{"formula": "monoclinic Ca2 In3 Rh2", "sg": "#12", "xc": "r2SCAN meta-GGA", "nearest-neighbour Rh–In distance [Å]": 2.67, "nearest-neighbour Ca–Rh distance [Å]": 2.93}
{"formula": "orthorhombic Al3 Hf2 Sc1", "sg": "#74", "xc": "r2SCAN meta-GGA", "nearest-neighbour Hf–Al distance [Å]": 2.93, "nearest-neighbour Sc–Al distance [Å]": 2.98}
{"formula": "NaBaP3O9", "sg": "P212121", "xc": "r2SCAN meta-GGA", "nearest-neighbour P–O distance [Å]": 1.48, "nearest-neighbour Na–O distance [Å]": 2.32, "nearest-neighbour Ba–O distance [Å]": 2.67}
{"formula": "AgSbS2", "sg": "Pnma", "xc": "r2SCAN meta-GGA", "nearest-neighbour Sb–S distance [Å]": 2.44, "nearest-neighbour Ag–S distance [Å]": 2.53}
{"formula": "orthorhombic As1 Sc2 Zr1", "sg": "#63", "xc": "r2SCAN meta-GGA", "nearest-neighbour Sc–As distance [Å]": 2.73, "nearest-neighbour Sc–Zr distance [Å]": 2.91}
{"formula": "orthorhombic Cs1 Mn1 Te3 U1", "sg": "#63", "xc": "r²SCAN+rVV10", "nearest-neighbour Mn–Te distance [Å]": 2.70, "nearest-neighbour U–Te distance [Å]": 3.13, "nearest-neighbour Cs–Te distance [Å]": 3.80}
{"formula": "monoclinic Br6 Ga1 K3 Tl2", "sg": "#12", "xc": "r²SCAN+rVV10", "nearest-neighbour Ga–Br distance [Å]": 3.19, "nearest-neighbour K–Br distance [Å]": 3.22, "nearest-neighbour Tl–Br distance [Å]": 3.28}
{"formula": "triclinic Cr1 Pm6 S14 Si2", "sg": "#1", "xc": "r2SCAN meta-GGA", "nearest-neighbour Si–S distance [Å]": 2.09, "nearest-neighbour Cr–S distance [Å]": 2.48, "nearest-neighbour Pm–S distance [Å]": 2.79}
{"formula": "orthorhombic In3 Pt2 Ti1 Y2", "sg": "#38", "xc": "r2SCAN meta-GGA", "nearest-neighbour Ti–Pt distance [Å]": 2.69, "nearest-neighbour Pt–In distance [Å]": 2.86, "nearest-neighbour Y–Pt distance [Å]": 2.94}
{"formula": "tetragonal As1 Hf4 Ni1", "sg": "#97", "xc": "r2SCAN meta-GGA", "nearest-neighbour Ni–As distance [Å]": 2.67, "nearest-neighbour Hf–Ni distance [Å]": 2.76}
{"formula": "hexagonal Cu3 Sc2 Si1", "sg": "#194", "xc": "r2SCAN meta-GGA", "nearest-neighbour Cu–Si distance [Å]": 2.47, "nearest-neighbour Sc–Cu distance [Å]": 2.78}
{"formula": "hexagonal B1 Ca1 Co4", "sg": "#191", "xc": "r2SCAN meta-GGA", "nearest-neighbour Co–B distance [Å]": 2.05, "first-neighbor distance r(Co–Co) [Å]": 2.42, "nearest-neighbour Ca–Co distance [Å]": 2.92}
{"formula": "orthorhombic Co2 Hf3 Sc1", "sg": "#26", "xc": "r2SCAN meta-GGA", "nearest-neighbour Hf–Co distance [Å]": 2.47, "nearest-neighbour Sc–Co distance [Å]": 2.49}
{"formula": "orthorhombic Co1 Ga1 Ir1 Y2", "sg": "#44", "xc": "r2SCAN meta-GGA", "nearest-neighbour Co–Ir distance [Å]": 2.44, "nearest-neighbour Co–Ga distance [Å]": 2.53, "nearest-neighbour Y–Co distance [Å]": 2.87}
{"formula": "hexagonal scandium monotelluride", "sg": "#187", "xc": "r²SCAN+rVV10", "nearest-neighbour Sc–Te distance [Å]": 2.96}
{"formula": "cubic Ba3 In4 Ir4", "sg": "#217", "xc": "r2SCAN meta-GGA", "nearest-neighbour Ir–In distance [Å]": 2.64, "nearest-neighbour Ba–In distance [Å]": 3.42}
{"formula": "orthorhombic Sb1 Ta1 Ti2", "sg": "#40", "xc": "r2SCAN meta-GGA", "nearest-neighbour Ti–Ta distance [Å]": 2.60, "first-neighbor distance r(Ti–Ti) [Å]": 2.61, "nearest-neighbour Ti–Sb distance [Å]": 2.90}
{"formula": "Ra2Mn3Bi2O2", "sg": "I4/mmm", "xc": "r2SCAN meta-GGA", "nearest-neighbour Mn–O distance [Å]": 2.22, "nearest-neighbour Mn–Bi distance [Å]": 2.82, "nearest-neighbour Ra–O distance [Å]": 2.85}
{"formula": "HfZr4Zn3", "sg": "P4/mmm", "xc": "r2SCAN meta-GGA", "nearest-neighbour Zr–Zn distance [Å]": 2.87, "nearest-neighbour Hf–Zr distance [Å]": 3.14}
{"formula": "monoclinic Li6 Mg3 Zn1", "sg": "#11", "xc": "r2SCAN meta-GGA", "nearest-neighbour Li–Zn distance [Å]": 2.70, "first-neighbor distance r(Li–Li) [Å]": 2.81, "nearest-neighbour Li–Mg distance [Å]": 2.85}
{"formula": "Ba4PoSeI2", "sg": "P2/m", "xc": "r²SCAN+rVV10", "nearest-neighbour Ba–Se distance [Å]": 3.27, "nearest-neighbour Ba–Po distance [Å]": 3.44, "nearest-neighbour Ba–I distance [Å]": 3.48}
{"formula": "tetragonal Ag1 Se4 Sr1 Te2", "sg": "#121", "xc": "r²SCAN+rVV10", "nearest-neighbour Ag–Se distance [Å]": 2.66, "nearest-neighbour Te–Se distance [Å]": 2.75, "nearest-neighbour Sr–Se distance [Å]": 3.27}
{"formula": "ZnMnAlS4", "sg": "Imma", "xc": "r2SCAN meta-GGA", "nearest-neighbour Zn–S distance [Å]": 2.32, "nearest-neighbour Al–S distance [Å]": 2.39, "nearest-neighbour Mn–S distance [Å]": 2.42}
{"formula": "tetragonal Ba2 Cu1 O5 Tl1", "sg": "#123", "xc": "r2SCAN meta-GGA", "nearest-neighbour Cu–O distance [Å]": 1.89, "nearest-neighbour Tl–O distance [Å]": 2.05, "nearest-neighbour Ba–O distance [Å]": 2.73}
{"formula": "hcp indium", "xc": "r2SCAN meta-GGA", "first-neighbor distance r(In–In) [Å]": 3.33}
{"formula": "monoclinic C11H11ClO3", "sg": "#4", "xc": "r²SCAN+rVV10", "nearest-neighbour C–H distance [Å]": 1.08, "nearest-neighbour C–O distance [Å]": 1.21, "first-neighbor distance r(C–C) [Å]": 1.34, "nearest-neighbour C–Cl distance [Å]": 1.72}
{"formula": "monoclinic Al1 Cr2 Cs1 O8", "sg": "#12", "xc": "r2SCAN meta-GGA", "nearest-neighbour Cr–O distance [Å]": 1.60, "nearest-neighbour Al–O distance [Å]": 1.89, "nearest-neighbour Cs–O distance [Å]": 3.16}
{"formula": "cubic C1 Cu1 Ni3", "sg": "#221", "xc": "r2SCAN meta-GGA", "nearest-neighbour Ni–C distance [Å]": 1.86, "nearest-neighbour Ni–Cu distance [Å]": 2.62}
{"formula": "tetragonal Ir2 Ta1 V1", "sg": "#123", "xc": "r2SCAN meta-GGA", "nearest-neighbour V–Ir distance [Å]": 2.62, "first-neighbor distance r(Ta–Ta) [Å]": 2.83}
{"formula": "triclinic H2 S1 Se1 Si1", "sg": "#1", "xc": "r²SCAN+rVV10", "first-neighbor distance r(H–H) [Å]": 0.75, "nearest-neighbour Si–S distance [Å]": 2.17, "nearest-neighbour Si–Se distance [Å]": 2.28}
{"formula": "tetragonal C1 Si2 Sr1 W2", "sg": "#123", "xc": "r2SCAN meta-GGA", "nearest-neighbour W–C distance [Å]": 2.10, "first-neighbor distance r(Si–Si) [Å]": 2.52, "nearest-neighbour Sr–C distance [Å]": 2.80}
{"formula": "orthorhombic La3 Ni4 Sn4", "sg": "#71", "xc": "r2SCAN meta-GGA", "nearest-neighbour Ni–Sn distance [Å]": 2.50, "nearest-neighbour La–Ni distance [Å]": 3.28}